Calculated properties

1. BLaPt4 (space group P6/mmm): DFT-r2SCAN energy of formation -0.89 eV per atom